Calculated properties

LaY<sub>2</sub>Se<sub>3</sub> (Immm, #71)
functional: r²SCAN+rVV10
partial DOS of La 5d states at E<sub>F</sub> per eV and La atom: 0.87
partial DOS of La 4f states at E<sub>F</sub> per eV and La atom: 0.22
partial DOS of Y 4d states at E<sub>F</sub> per eV and Y atom: 0.79
partial DOS of Se 4p states at E<sub>F</sub> per eV and Se atom: 0.073

hexagonal perovskite Ba<sub>8</sub>CoNb<sub>6</sub>O<sub>24</sub>
functional: r²SCAN+U
EFG V<sub>zz</sub> (Co): 9.69 ×10²¹ V/m²
EFG asymmetry (Co): 0.11
abs(C<sub>Q</sub>) for Co: 98.4 MHz
highest nuclear quadrupole resonance frequency of cobalt: 21.1 MHz

RbMoH<sub>2</sub>Cl<sub>8</sub> (P-1, #2)
functional: r²SCAN+U+rVV10
occupied Cl 3p band center relative to the valence band maximum: -2.10 eV

ordered SBr<sub>0.5</sub>Cl<sub>0.5</sub> (P1, #1)
functional: r²SCAN+rVV10
minimum S–S interatomic distance: 1.93 Å
nearest-neighbour bond length d(S–Cl): 2.09 Å
nearest-neighbour bond length d(S–Br): 2.26 Å

Y2ZrPd9 (P4/mmm)
functional: r²SCAN
resistivity–mean free path product along the worst axis: 22.2 ×10⁻¹⁶ Ω m²

NbRhS<sub>4</sub> (Pmn2<sub>1</sub>, #31)
functional: HSE06
theoretical E<sub>gap</sub>: 0.84 eV

Cu<sub>2</sub>O(PO<sub>4</sub>) (Pnnm, #58)
functional: r²SCAN
avg. Bader charge (Cu): 1.35 e
avg. Bader charge (P): 3.87 e
avg. Bader charge (O): -1.31 e

Ca2ZrTiAs4 (P2/m)
functional: r²SCAN
L* value: 65
CIELAB red-green coordinate a*: 7
b*: -3
chroma C*: 8

ErCu4Al8 (I4/mmm)
functional: r²SCAN
5d-projected electron count per Er site in the occupied bands: 2.6
occupied Er 5d band centre relative to E<sub>F</sub>: -2.88 eV
3d-projected electron count per Cu site in the occupied bands: 9.7
occupied Cu 3d band centre relative to E<sub>F</sub>: -4.44 eV
3p-projected electron count per Al site in the occupied bands: 2.4
occupied Al 3p band centre relative to E<sub>F</sub>: -4.49 eV

Zr2Co2In (P4/mbm)
functional: r²SCAN
total magnetic moment per atom: 0.00 μB per atom

VS<sub>3</sub>O<sub>9</sub> (Cc, #9)
functional: r²SCAN+U
ΔH<sub>f</sub>: -1.52 eV/atom

Mg<sub>2</sub>CdSeS<sub>2</sub> (Cmc2<sub>1</sub>, #36)
functional: r²SCAN+rVV10
single-crystal elastic constant C44: 16.0 GPa
single-crystal elastic constant C55: 15.9 GPa
single-crystal elastic constant C66: 17.3 GPa

ScAgGa (Imm2)
functional: r²SCAN
wavelength of the dip in reflectivity: 420 nm
reflectance at the dip: 40 %

LiCa<sub>3</sub>PtO<sub>6</sub> (R-3c, #167)
functional: r²SCAN
5d-projected electron count per Pt site in the occupied bands: 7.3
occupied Pt 5d band centre relative to E<sub>F</sub>: -4.69 eV
2p-projected electron count per O site in the occupied bands: 5.2
occupied O 2p band centre relative to E<sub>F</sub>: -2.62 eV

YMg<sub>4</sub>Pd<sub>5</sub> (P4/mmm, #123)
functional: r²SCAN
4d-projected electron count per Y site in the occupied bands: 2.1
occupied Y 4d band centre relative to E<sub>F</sub>: -2.40 eV
4d-projected electron count per Pd site in the occupied bands: 9.6
occupied Pd 4d band centre relative to E<sub>F</sub>: -3.16 eV

CuCm<sub>2</sub>O<sub>4</sub> (I4/mmm, #139)
functional: r²SCAN
ΔH<sub>f</sub>: -2.73 eV/atom

SrGeN<sub>2</sub> (I-42d, #122)
functional: r²SCAN
bandgap pressure coefficient α<sub>P</sub>: 43.5 meV/GPa
theoretical band gap volume deformation potential: -4.85 eV
theoretical volume deformation potential of the minimum direct band gap: -4.85 eV
B: 111 GPa

LuPt<sub>2</sub>Be (Cmcm, #63)
functional: r²SCAN
avg. Bader charge (Lu): 1.84 e
avg. Bader charge (Pt): -1.70 e
avg. Bader charge (Be): 1.56 e

Li3GaSiO5 (Pna21)
functional: r²SCAN
EFG V<sub>zz</sub> (Ga): -3.11 ×10²¹ V/m²
EFG asymmetry (Ga): 0.43
abs(C<sub>Q</sub>) for Ga: 12.8 MHz
highest nuclear quadrupole resonance frequency of gallium: 6.61 MHz
EFG V<sub>zz</sub> (Si): -3.49 ×10²¹ V/m²
EFG asymmetry (Si): 0.86

MgPt<sub>2</sub>Ge (Cmcm, #63)
functional: r²SCAN
resistivity–mean free path product along the worst axis: 31.6 ×10⁻¹⁶ Ω m²

BaPb(SO<sub>4</sub>)<sub>2</sub> (Pmc2<sub>1</sub>, #26)
functional: r²SCAN + spin-orbit coupling
valence-band spin splitting Δ<sub>v</sub>: 0.00 meV
conduction-band spin splitting: 8 meV
SOC-induced spin-splitting parameter α (conduction band): 0.10 eV Å

BaPdInSi<sub>2</sub> (I4mm, #107)
functional: r²SCAN
average Bader volume of Ba: 25.3 Å^3
average Bader volume of Pd: 22.7 Å^3
average Bader volume of In: 23.5 Å^3
average Bader volume of Si: 20.5 Å^3

Y3Ag2Au (P-3m1)
functional: r²SCAN
bulk modulus: 80 GPa

Au8ZnAl2 (P-1)
functional: HSE06
theoretical E<sub>gap</sub>: 0.00 eV